Computed values

the Ga(OAc)2⁺ + OAc + 2e⁻ channel in electron ionization of gas-phase Ga(OAc)3 was studied in PBE0-D3(BJ)//ωB97X-D3(BJ) (remark: not checked against measurements), where its thermodynamic energy threshold E_thr at 0 K equals 10.78 eV.
Within PBE0-D3(BJ)//ωB97X-D3(BJ), the gas-phase dissociative ionization e⁻ + MoO2Cl2(NHMe2) → MoOCl2(NHMe2)⁺ + O + 2 e⁻ (remark: not checked against measurements) is found to have a thermodynamic energy threshold E_thr at 0 K of 12.55 eV.
the gas-phase dissociative electron attachment e⁻ + AlH2(hmds) → AlH(hmds) + H⁻ (hmds: bis(trimethylsilyl)amido) was studied in r2SCAN-D4//ωB97X-D3(BJ) (remark: not checked against measurements), where its thermodynamic energy threshold E_thr at 0 K equals 2.73 eV.
Within ωB97M-V//ωB97X-D3(BJ), the gas-phase ion-pair formation e⁻ + Ge(SiH3)4 → Ge(SiH3)3⁻ + SiH3⁺ + e⁻ (remark: not checked against measurements) is found to have a thermodynamic energy threshold E_thr at 0 K of 8.40 eV.
Within CCSD(T)//ωB97X-D3(BJ), the gas-phase dissociative electron attachment e⁻ + Cu(OMe) → Cu⁻ + OCH3 (remark: not checked against measurements) is found to have a thermodynamic energy threshold E_thr at 0 K of 1.42 eV.
the gas-phase dissociative electron attachment e⁻ + HfMeF3 → HfF3 + CH3⁻ was studied in B2GP-PLYP-D3(BJ)//ωB97X-D3(BJ) (remark: not checked against measurements), where its thermodynamic energy threshold E_thr at 0 K equals 3.45 eV.
Within B2GP-PLYP-D3(BJ)//ωB97X-D3(BJ), the gas-phase dissociative ionization e⁻ + GaMe3(PH3) → GaMe2(PH3) + CH3⁺ + 2 e⁻ (remark: not checked against measurements) is found to have a thermodynamic energy threshold E_thr at 0 K of 12.98 eV.
the polar dissociation of an isolated Be(OH)2 molecule to Be(OH)⁺ and OH⁻ by electron impact was studied in PBE0-D3(BJ)//ωB97X-D3(BJ) (remark: not checked against measurements), where its thermodynamic energy threshold E_thr at 0 K equals 12.44 eV.